First-principles data

## SrSi7P10 (P1)
r2SCAN results
remark: signs depend on the cell's orientation
ionic part of the EO coefficient r11: 1.04 pm/V
ionic part of the EO coefficient r32: 0.10 pm/V
ionic part of the EO coefficient r43: -0.40 pm/V
ionic part of the EO coefficient r13: 0.06 pm/V
ionic part of the EO coefficient r51: 0.04 pm/V
ionic part of the EO coefficient r62: -0.01 pm/V

## CuH10C10P2O2I (C2, no. 5)
r2SCAN and r2SCAN+rVV10 results
remark: signs depend on the cell's orientation
ionic part of the EO coefficient r32: 0.64 pm/V
ionic part of the EO coefficient r61: -0.10 pm/V
ionic part of the EO coefficient r12: -0.27 pm/V
ionic part of the EO coefficient r22: -0.91 pm/V
ionic part of the EO coefficient r41: -0.16 pm/V
ionic part of the EO coefficient r63: -0.17 pm/V

## AlSiAsS (P3m1, no. 156)
r2SCAN and r2SCAN+rVV10 results
remark: signs depend on the cell's orientation
ionic part of the EO coefficient r33: -0.40 pm/V
ionic part of the EO coefficient r51: -0.15 pm/V
ionic part of the EO coefficient r22: 0.00 pm/V
ionic part of the EO coefficient r13: -0.11 pm/V

## As2TeSe2 (R3m)
r2SCAN and r2SCAN+rVV10 results
remark: signs depend on the cell's orientation
ionic part of the EO coefficient r51: -13.6 pm/V
ionic part of the EO coefficient r33: -4.23 pm/V
ionic part of the EO coefficient r22: 4.55 pm/V
ionic part of the EO coefficient r13: 0.34 pm/V

## LaGaSe2 (Pm)
r2SCAN and r2SCAN+rVV10 results
remark: signs depend on the cell's orientation
ionic part of the EO coefficient r11: 5.07 pm/V
ionic part of the EO coefficient r33: 3.98 pm/V
ionic part of the EO coefficient r62: 4.27 pm/V
ionic part of the EO coefficient r21: 1.88 pm/V
ionic part of the EO coefficient r13: -0.89 pm/V
ionic part of the EO coefficient r23: -0.38 pm/V

## ordered Hg0.2Cd0.8S (R3m, no. 160)
r2SCAN and r2SCAN+rVV10 results
remark: signs depend on the cell's orientation
ionic part of the EO coefficient r22: 2.91 pm/V
ionic part of the EO coefficient r33: -1.79 pm/V
ionic part of the EO coefficient r13: 1.64 pm/V
ionic part of the EO coefficient r51: 1.51 pm/V

## CaMo2O7 (P21, no. 4)
r2SCAN results
remark: signs depend on the cell's orientation
ionic part of the EO coefficient r61: 0.98 pm/V
ionic part of the EO coefficient r43: -0.84 pm/V
ionic part of the EO coefficient r12: 0.53 pm/V
ionic part of the EO coefficient r63: 0.55 pm/V
ionic part of the EO coefficient r22: 0.47 pm/V
ionic part of the EO coefficient r41: -0.43 pm/V

## Sr4SbPO (I4mm)
r2SCAN and r2SCAN+rVV10 results
remark: signs depend on the cell's orientation
ionic part of the EO coefficient r13: 1.33 pm/V
ionic part of the EO coefficient r33: -0.67 pm/V
ionic part of the EO coefficient r51: 0.70 pm/V

## Zr2Pt2AlBi (I-42d, no. 122)
r2SCAN results
remark: signs depend on the cell's orientation
ionic part of the EO coefficient r41: 0.35 pm/V
ionic part of the EO coefficient r63: 0.42 pm/V

## Ca4Sb2S (I-42d, no. 122)
r2SCAN and r2SCAN+rVV10 results
remark: signs depend on the cell's orientation
ionic part of the EO coefficient r63: -2.80 pm/V
ionic part of the EO coefficient r41: -0.62 pm/V

## In4Sn3O12 (P1, no. 1)
r2SCAN results
remark: signs depend on the cell's orientation
ionic part of the EO coefficient r33: -0.44 pm/V
ionic part of the EO coefficient r11: -0.33 pm/V
ionic part of the EO coefficient r53: 0.33 pm/V
ionic part of the EO coefficient r13: -0.20 pm/V
ionic part of the EO coefficient r31: 0.14 pm/V
ionic part of the EO coefficient r51: -0.13 pm/V

## ordered CuGaSe0.5S1.5 (C2, no. 5)
r2SCAN results
remark: signs depend on the cell's orientation
ionic part of the EO coefficient r43: -0.57 pm/V
ionic part of the EO coefficient r32: -0.55 pm/V
ionic part of the EO coefficient r63: -0.52 pm/V
ionic part of the EO coefficient r52: -0.48 pm/V
ionic part of the EO coefficient r41: -0.41 pm/V
ionic part of the EO coefficient r12: 0.79 pm/V

## InAlAs2 (R3m)
r2SCAN and r2SCAN+rVV10 results
remark: signs depend on the cell's orientation
ionic part of the EO coefficient r33: 0.78 pm/V
ionic part of the EO coefficient r22: -0.56 pm/V
ionic part of the EO coefficient r51: -0.28 pm/V
ionic part of the EO coefficient r13: -0.51 pm/V

## HfNiGe (F-43m)
r2SCAN results
remark: signs depend on the cell's orientation
ionic part of the EO coefficient r41: -0.53 pm/V

## Er3CuSiS7 (P63)
r2SCAN results
remark: signs depend on the cell's orientation
ionic part of the EO coefficient r33: -0.73 pm/V
ionic part of the EO coefficient r13: 0.95 pm/V
ionic part of the EO coefficient r51: 0.14 pm/V
ionic part of the EO coefficient r41: -0.01 pm/V

## Zn3Se2S (Cc, no. 9)
r2SCAN results
remark: signs depend on the cell's orientation
ionic part of the EO coefficient r33: 0.36 pm/V
ionic part of the EO coefficient r11: -0.26 pm/V
ionic part of the EO coefficient r62: 0.25 pm/V
ionic part of the EO coefficient r21: 0.25 pm/V
ionic part of the EO coefficient r42: -0.19 pm/V
ionic part of the EO coefficient r51: -0.18 pm/V

## ordered Ga0.2Al0.8Sb (Imm2, no. 44)
r2SCAN and r2SCAN+rVV10 results
remark: signs depend on the cell's orientation
ionic part of the EO coefficient r13: 0.60 pm/V
ionic part of the EO coefficient r51: 0.66 pm/V
ionic part of the EO coefficient r42: -0.64 pm/V
ionic part of the EO coefficient r23: -0.65 pm/V
ionic part of the EO coefficient r33: -0.04 pm/V

## CoAl3O6 (R3, no. 146)
r2SCAN and r2SCAN+U results
remark: signs depend on the cell's orientation
ionic part of the EO coefficient r33: 0.47 pm/V
ionic part of the EO coefficient r13: 1.36 pm/V
ionic part of the EO coefficient r11: -0.02 pm/V
ionic part of the EO coefficient r22: -0.27 pm/V
ionic part of the EO coefficient r41: 0.44 pm/V
ionic part of the EO coefficient r51: 0.05 pm/V

## AgGaGeSe4 (I-4, no. 82)
r2SCAN and r2SCAN+rVV10 results
remark: signs depend on the cell's orientation
ionic part of the EO coefficient r41: 1.92 pm/V
ionic part of the EO coefficient r63: 0.09 pm/V
ionic part of the EO coefficient r51: -0.06 pm/V
ionic part of the EO coefficient r13: 0.38 pm/V

## Y4C3 (I-43d)
r2SCAN results
remark: signs depend on the cell's orientation
ionic part of the EO coefficient r41: -5.21 pm/V

## Mg2VO3(PO4) (Cm)
r2SCAN results
remark: signs depend on the cell's orientation
ionic part of the EO coefficient r11: -0.75 pm/V
ionic part of the EO coefficient r13: 1.10 pm/V
ionic part of the EO coefficient r51: 0.30 pm/V
ionic part of the EO coefficient r31: 1.52 pm/V
ionic part of the EO coefficient r33: 0.02 pm/V
ionic part of the EO coefficient r21: 1.22 pm/V

## AgAlP2S6 (Fdd2, no. 43)
r2SCAN results
remark: signs depend on the cell's orientation
ionic part of the EO coefficient r13: 5.09 pm/V
ionic part of the EO coefficient r33: -1.76 pm/V
ionic part of the EO coefficient r51: 2.16 pm/V
ionic part of the EO coefficient r23: -0.85 pm/V
ionic part of the EO coefficient r42: 0.76 pm/V

## MoS2 (P-6m2)
r2SCAN and r2SCAN+rVV10 results
remark: signs depend on the cell's orientation
ionic part of the EO coefficient r22: -0.03 pm/V

## B2SeS2 (I41md)
r2SCAN results
remark: signs depend on the cell's orientation
ionic part of the EO coefficient r13: -0.28 pm/V
ionic part of the EO coefficient r51: -0.19 pm/V
ionic part of the EO coefficient r33: 0.14 pm/V

## Ag2CdSiSe2S2 (C2)
r2SCAN results
remark: signs depend on the cell's orientation
ionic part of the EO coefficient r43: 1.19 pm/V
ionic part of the EO coefficient r32: 1.17 pm/V
ionic part of the EO coefficient r52: 1.19 pm/V
ionic part of the EO coefficient r63: 0.92 pm/V
ionic part of the EO coefficient r12: -1.50 pm/V
ionic part of the EO coefficient r41: 0.43 pm/V

## Na3Ca3AlP4 (P63mc, no. 186)
r2SCAN results
remark: signs depend on the cell's orientation
ionic part of the EO coefficient r33: -0.43 pm/V
ionic part of the EO coefficient r13: 1.02 pm/V
ionic part of the EO coefficient r51: 0.84 pm/V

## wurtzite boron arsenide
r2SCAN results
remark: signs depend on the cell's orientation
ionic part of the EO coefficient r33: -0.20 pm/V
ionic part of the EO coefficient r13: 0.04 pm/V
ionic part of the EO coefficient r51: 0.06 pm/V

## AgZn2InS4 (I-42m, no. 121)
r2SCAN results
remark: signs depend on the cell's orientation
ionic part of the EO coefficient r41: 1.14 pm/V
ionic part of the EO coefficient r63: 0.85 pm/V

## Ca2BiVO6 (Cmc21)
r2SCAN results
remark: signs depend on the cell's orientation
ionic part of the EO coefficient r13: 1.78 pm/V
ionic part of the EO coefficient r23: 1.24 pm/V
ionic part of the EO coefficient r33: -0.36 pm/V
ionic part of the EO coefficient r42: 0.71 pm/V
ionic part of the EO coefficient r51: 0.22 pm/V

## CaBi2SnO6 (R3, no. 146)
r2SCAN results
remark: signs depend on the cell's orientation
ionic part of the EO coefficient r51: -11.5 pm/V
ionic part of the EO coefficient r13: -10.8 pm/V
ionic part of the EO coefficient r33: -10.3 pm/V
ionic part of the EO coefficient r22: -7.16 pm/V
ionic part of the EO coefficient r41: -3.78 pm/V
ionic part of the EO coefficient r11: -3.34 pm/V

## TaNbO5 (Cc, no. 9)
r2SCAN results
remark: signs depend on the cell's orientation
ionic part of the EO coefficient r11: -15.1 pm/V
ionic part of the EO coefficient r33: 8.49 pm/V
ionic part of the EO coefficient r42: 7.95 pm/V
ionic part of the EO coefficient r62: -7.73 pm/V
ionic part of the EO coefficient r23: 4.38 pm/V
ionic part of the EO coefficient r51: 3.16 pm/V

## Cs3VO(CO3)(O2)2 (Cm, no. 8)
r2SCAN results
remark: signs depend on the cell's orientation
ionic part of the EO coefficient r51: -2.53 pm/V
ionic part of the EO coefficient r13: -1.61 pm/V
ionic part of the EO coefficient r33: -1.75 pm/V
ionic part of the EO coefficient r31: -0.89 pm/V
ionic part of the EO coefficient r62: 0.78 pm/V
ionic part of the EO coefficient r11: -0.66 pm/V